Computed values

* cubic C in No. 227, (Va_C + Al_C) complex, charge -2, spin 1/2, about C2h symmetry, nucleus: C with 4 C at 1.54 to 1.55 Å, 2.47 Å from the atom with the most spin, mean of 4 alike: HSE06 hybrid DFT ¹³C Fermi contact term a 8.05 MHz, anisotropic ¹³C HFC A_aniso (A∥ = A_iso + 2A_aniso) 1.54 MHz, Voronoi spin population of the atom 0.011 electrons, atomic s spin population ρ_s (PAW sphere) 0.001 electrons, p-orbital spin population in the atom's PAW sphere 0.007 electrons